GeTiO₄ (Pmmm) was studied in SevenNet-0 (machine-learned potential), where its average volume per atom equals 10 Å^3/atom.